* Ti2NbTa2Si5 [R3m]: GGA-PBE formation energy per atom -0.2 eV per atom
* Ti$_2$CN [R$\bar{3}$m, rhombohedral], +0.75% biaxial strain in the (0001) plane: AM05 calculated band gap 0.0 eV
* Sr$_8$K$_2$Si$_3$S$_5$ [Fmm2, orthorhombic]: RPBE (remark: doubtful: it includes the strain energy of another functional's geometry) formation energy per atom -0.9 eV per atom
* CoMn [P$\bar{6}$m2, hexagonal], on the lattice of TiCo: GGA-PBEsol DOS near E$_F$ (about ±0.2 eV) 1.326 states/eV per atom, mean Fermi velocity ⟨v$_F$⟩ 2.412 10⁵ m/s, electron spin polarization in an energy window around E$_F$ 7.19 %, largest local magnetic moment (spin contribution) 3.103 μB